NbCo4Al (F-43m) by HSE06 → K_0 243 GPa
Hg3Zn4Te7 (I-4m2) by r2SCAN → harmonic mean of the directional hole effective masses 0.124 m₀